First-principles data

RbNaZn2P2 (P4mm) by r2SCAN => calculated direct band gap 1.008 eV